DFT results

orthorhombic Ag2Au2SbSn (Pmm2) by GGA-PBEsol → formation energy 0.0 eV per atom
tetragonal ordered PbS0.25Se0.75 (I4/mmm) by SCAN (remark: doubtful: it includes the strain energy of another functional's geometry) → energy relative to the P4/mmm order 0.002 meV/atom